Computed values

We ran LAK + Landauer transport on N solute at the Σ5 (210)[001] STGB in bcc Mo (interstitial solute, N/A = 1.13 nm⁻²) (remark: the same calculation in r2SCAN missed its lab check on pure metals' clean boundaries; may not be converged) and found that its ΔRA relative to the clean boundary is 0.071 fΩ m², its resistance–area product (RA) is 1.06 fΩ m², its mean electron reflection probability is 55.3 % and its Landauer–Büttiker conductance per unit area is 0.5210 ×10¹⁵ S/m².
When the fcc Cu Σ9 (221)[11̄0] symmetrical tilt grain boundary containing Ta (on Cu sites, solute coverage 5.21 atoms/nm²) is calculated with LAK + Landauer transport (remark: the same calculation in r2SCAN missed its lab check on pure metals' clean boundaries; the solute changed the boundary's structure; may not be converged), the ΔRA relative to the clean boundary is 0.452 fΩ m², the resistance–area product (RA) is 0.707 fΩ m², the mean electron reflection probability is 44.6 % and the Landauer–Büttiker conductance per unit area is 0.6312 ×10¹⁵ S/m².